Calculated properties

Q: What does DFT-r2SCAN give for IrTlPbH6 (space group P3m1)?
A: The E_f is -0.01 eV per atom.